Compound, Case, Theory, Remark, Activation barrier relative to the adsorbed state [eV], Apparent activation barrier relative to the separated reactants [eV], Reverse activation energy from the adsorbed products [eV], "max_(i<j) (Ej − Ei) along the reaction path, including desorption [eV]"
amorphous SiO₂ with 4.1 F/nm², "ligand transfer F* + AlCl(CH3)2 → CH3* + AlFCl(CH3), which hands CH3 to a top Si atom (originally bonded to 3 O and 1 F), surface unit cell of 1.45 nm²", HSE06-D3(BJ)//r2SCAN+rVV10, r2SCAN+rVV10 missed its lab check on barriers; a higher saddle may lie on the way; one patch of a glass that a learned potential made, 1.30, 0.48, 1.73, 1.30